[r²SCAN] SrOsO3 in C2/m, #12: electrons per atom (filled shells, Os 5d) = 5.6, band centre from the valence band top (filled shells, Os 5d) = -5.03 eV, electrons per atom (filled shells, O 2p) = 5.0, band centre from the valence band top (filled shells, O 2p) = -3.95 eV
[r²SCAN] SrAg2Ga2 in P4/nmm, #129: resistivity times mean free path along worst axis = 29.9 ×10⁻¹⁶ Ω m²